Computed values

formula  space group  functional  result
ZrCo₂Ge₂  I4/mmm  r2SCAN  unscreened Drude plasma frequency ħω_p 3.49 eV; lowest plasmon energy ħω_pl 18.55 eV; solar absorptance of an opaque sample 48 %; fraction of daylight transmitted by a 10-nm-thick film 29 %; ⟨ε2^inter⟩ (800–2500 nm) 31
ScAg₅Zn₆  Immm  r2SCAN  unscreened Drude plasma frequency ħω_p 5.02 eV; minimum Drude plasma frequency over polarization directions 4.63 eV; lowest plasmon energy ħω_pl 11.10 eV; −Re(ε)/Im(ε) at a wavelength of 633 nm 0.93; solar absorptance of an opaque sample 27 %; fraction of daylight transmitted by a 10-nm-thick film 21 %